First-principles data

According to PBEsol+DMFT at 600 K, paramagnetic, Ca<sub>2</sub>Hg<sub>2</sub>FeO<sub>5</sub> (C2/m, no. 12) (double counting: following, kelvin: 600) has a paramagnet's gap by DMFT of 1.2 eV, a paramagnet's largest lasting local moment along one axis by DMFT of 4.7 μB and a largest instantaneous local moment along one axis by DMFT of 4.73 μB.
According to r2SCAN meta-GGA, B8 beryllium selenide has a density of 4.92 g/cm³, an energy above competing phases of 565 meV/atom and a cohesive energy of 3.54 eV/atom. In experiments on BeSe (F-43m), the cohesive energy is 725 kJ/mol (heats of formation). In experiments on BeSe (sphalerite, F-43m), the density is 4.315 g/cm³.
According to r2SCAN meta-GGA, CaMgMnN<sub>2</sub> (P-3m1, no. 164) has a density of 3.80 g/cm³, an energy above competing phases of 39 meV/atom and a cohesive energy of 4.17 eV/atom.
At the HSE06 hybrid DFT level, RbSrBi (Pnma, no. 62) shows a calculated band gap of 1.20 eV.
At the r2SCAN meta-GGA level, Gd<sub>4</sub>Mg<sub>2</sub>Cu<sub>3</sub> (Cmmm, no. 65) shows a density of 6.69 g/cm³, an energy above competing phases of 30 meV/atom, a cohesive energy of 3.60 eV/atom and a states at Fermi level of 0.75 per eV per atom.
At the r2SCAN meta-GGA level, K2AgIO6 (Cmmm) shows a formation energy of -0.76 eV/atom.
At the HSE06 with spin-orbit coupling level, Zn<sub>3</sub>Al<sub>2</sub>Te<sub>6</sub> (R3, no. 146) shows a band gap with spin-orbit coupling in HSE06 of 2.26 eV, a spin splitting at the valence edge in HSE06 of 8 meV, a spin splitting at the conduction edge in HSE06 of 18 meV, a valley splitting of the valence edge in HSE06 of 0.000 meV and an excess of the least direct gap over the band gap with spin-orbit coupling in HSE06 of 0.08 eV.
According to DFT (PBE), NaBeP (P6<sub>3</sub>/mmc, no. 194) has a density of 2.01 g/cm³, an energy above competing phases of -133 meV/atom and a cohesive energy of 3.24 eV/atom.
At the r2SCAN0 level, K<sub>3</sub>Mg<sub>2</sub>F<sub>7</sub> (I4/mmm, no. 139) shows a volume of 13.6 Å³/atom.
At the r2SCAN+U level, Li<sub>9</sub>Fe<sub>5</sub>O<sub>14</sub> (P-1, no. 2) shows a density of 3.93 g/cm³ and an energy above competing phases of 10 meV/atom.
At the DFT (PBE) level, ScHfCu (I4mm) shows a bulk modulus of 89 GPa.
According to r2SCAN meta-GGA, Mn<sub>2</sub>O<sub>2</sub>(SeO<sub>4</sub>) (C2, no. 5) has a density of 4.57 g/cm³, an energy above competing phases of 193 meV/atom and a cohesive energy of 4.30 eV/atom.
According to r2SCAN meta-GGA, Os<sub>2</sub>MnSn (Fm-3m, no. 225) has a density of 15.23 g/cm³, a cohesive energy of 5.53 eV/atom and a states at Fermi level of 0.64 per eV per atom.
According to a test of r2SCAN's magnetic order (no splitting calculated), SrV2H6 (Fd-3m) has a mean altermagnetic splitting in HSE06 of 0.000 eV.
At the r2SCAN+rVV10 level, TlWF<sub>6</sub> (R-3, no. 148) shows a volume of 15.2 Å³/atom.
According to r2SCAN+rVV10, CsSnBSe<sub>3</sub> (Pm, no. 6) has a magnetic moment of 0.00 μB/atom.
According to r2SCAN+rVV10, AgRhP<sub>2</sub>Se<sub>6</sub> (P-31c, no. 163) has a density of 5.37 g/cm³, an energy above competing phases of 34 meV/atom and a cohesive energy of 3.49 eV/atom.
According to r2SCAN meta-GGA, LiBiGeO<sub>4</sub> (I-4, no. 82) has a calculated least direct gap of 3.51 eV.
According to r2SCAN+rVV10, Y<sub>4</sub>Bi<sub>2</sub>Te<sub>3</sub> (P-3m1, no. 164) has a formation energy of -1.35 eV/atom.
According to r2SCAN meta-GGA, Cs2AgF5 (P4/mmm) has a largest atomic moment of 0.27 μB, a magnetisation of 0.00 T, a size of the spin polarisation at Fermi level of 100 % and a lead of parallel spins over the best other order of 6 meV per magnetic atom.
At the r2SCAN meta-GGA level, MoFeP (P-62m, no. 189) (non-spin-polarized) shows a density of 8.46 g/cm³, a cohesive energy of 4.96 eV/atom and a states at Fermi level of 1.212 per eV per atom.
According to r2SCAN meta-GGA, EuMg<sub>2</sub>NbN<sub>4</sub> (Fmm2, no. 42) has a largest atomic moment of 6.14 μB, a magnetisation of 0.65 T and a lead of parallel spins over the best other order of 6 meV per magnetic atom.
At the r2SCAN meta-GGA level, Hg<sub>4</sub>SiO<sub>4</sub> (I4<sub>1</sub>/a, no. 88) shows a formation energy of -1.13 eV/atom.
At the r2SCAN meta-GGA level, LaCo4 (I4/mmm) shows a calculated band gap of 0.00 eV.